{"formula": "Au4GaSnSb2", "sg": "I4/mmm", "case": "neutral Sb-on-Au antisite (next to 1 Ga, 4 Sb and 1 Sn), 32-atom cell, from the pure elements", "xc": "r2SCAN", "remark": "doubtful", "E_f [eV]": 0.19}
{"formula": "RuIr₂Co", "case": "thin film exposing the (100) face, about 8 Å thick ({110} on the underlying tetragonal axes)", "xc": "HISS", "magnetic moment per atom [μ_B/atom]": 1.17}
{"formula": "rhombohedral La₂ZnVO₆", "sg": "#148", "xc": "r2SCAN+D3(BJ)", "maximum local spin moment [μB]": 0.828}
{"formula": "Y2Sc2GaN5", "sg": "R3m", "case": "neutral Y vacancy (site 2 of 2), 30-atom cell", "xc": "r2SCAN", "remark": "doubtful: the moment doesn't fit the electron count, so bands are partly filled on this k-mesh", "total magnetic moment per cell [μB]": 2.32, "maximum local spin moment [μB]": 0.344}
{"formula": "orthorhombic MgB₂C₂(001) surface", "sg": "#58", "case": "8.3 Å film", "xc": "mBEEF", "ionization potential [eV]": 5.36}
{"formula": "trigonal InGeO₃", "sg": "#162", "case": "germanium-site aluminum (Al_Ge), 1 in 6", "xc": "HSE06", "remark": "doubtful: it includes the strain energy of another functional's geometry", "substitution energy E_sub [eV]": -1.16}
{"formula": "hexagonal Sb₂Te", "sg": "#164", "xc": "rVV10", "density of electronic states g(E) within roughly 0.4 eV on either side of the Fermi level [states/eV per atom]": 0.181}
{"formula": "tetragonal RhPdZnGa(110) surface", "sg": "#99", "case": "8.6 Å film", "xc": "HSE12", "work function φ [eV]": 4.77}
{"formula": "hexagonal Sr₂NiCuP₂(11-20) surface", "sg": "#187", "case": "5.9 Å film", "xc": "PBEsol", "surface energy σ [J/m^2]": 1.16}
{"formula": "rhombohedral In₂Al₂BAs₅", "sg": "#160", "case": "neutral indium-site vacancy (V_In) (site 1 of 2), 40-atom cell, from the pure elements", "xc": "HSE06", "remark": "doubtful", "E_f [eV]": 2.84}
{"formula": "tetragonal KHI₂", "sg": "#140", "xc": "HSE12s", "theoretical smallest direct gap [eV]": 4.704, "hole conductivity effective mass (directional harmonic mean) [m₀]": 0.806}
{"formula": "trigonal SrLaIr", "sg": "#156", "case": "lanthanum-site cerium (Ce_La), 1 in 9", "xc": "HSE06", "density of electronic states g(E) within roughly 0.4 eV on either side of the Fermi level [states/eV per atom]": 0.472}
{"formula": "hexagonal Ca₆NiSb₂", "sg": "#189", "case": "antimony-site tin (Sn_Sb), 1 in 12", "xc": "SOGGA", "density of electronic states g(E) within roughly 0.4 eV on either side of the Fermi level [states/eV per atom]": 0.626}
{"formula": "tetragonal HfTi₄N₄", "sg": "#87", "case": "titanium-site bismuth (Bi_Ti), 1 in 16", "xc": "HSE06", "substitution energy E_sub [eV]": 8.50}
{"formula": "ZrSeTe", "case": "selenium-site iodine (I_Se) in a sheet, 1 in 12", "xc": "PET-MAD-S 1.6 (machine-learned potential)", "substitution energy E_sub [eV]": 0.10}
{"formula": "PtAu", "sg": "R-3m", "xc": "PBEsol", "density of electronic states g(E) within roughly 0.4 eV on either side of the Fermi level [states/eV per atom]": 0.667}
{"formula": "hexagonal RaPdO₃", "sg": "#186", "case": "palladium-site silver (Ag_Pd), 1 in 6", "xc": "PBEsol+U", "total magnetic moment per cell [μB]": 0.999, "maximum local spin moment [μB]": 0.292}
{"formula": "orthorhombic Ca₂AuGa", "sg": "#38", "xc": "SevenNet-l3i5 (machine-learned potential)", "remark": "doubtful: it relaxed to a cell whose proportions differ from the given one's by over 8%", "formation enthalpy [eV per atom]": -0.65}
{"formula": "tetragonal Mn₂Ga₅(100) surface", "sg": "#127", "case": "13.0 Å film", "xc": "LDA", "theoretical Eg [eV]": 0.00}
{"formula": "tetragonal CdSiN₂", "sg": "#122", "xc": "HSE06", "theoretical smallest direct gap [eV]": 3.614}
{"formula": "monoclinic YSc₂Hf₃N₆(010) surface", "sg": "#12", "case": "9.6 Å film", "xc": "HSE06", "density of electronic states g(E) within roughly 0.2 eV on either side of the Fermi level [states/eV per atom]": 0.377}
{"formula": "tetragonal MgSc₂Zr", "sg": "#123", "xc": "HSE06", "density of electronic states g(E) within roughly 0.4 eV on either side of the Fermi level [states/eV per atom]": 0.751}
{"formula": "Al2Se3", "sg": "P3m1", "case": "sheet, 1 layer", "xc": "r2SCAN+rVV10", "cleavage energy [J/m^2]": 0.35}
{"formula": "Rh2Co", "sg": "P-3m1", "xc": "r2SCAN", "atomic volume [A^3/atom]": 13.0}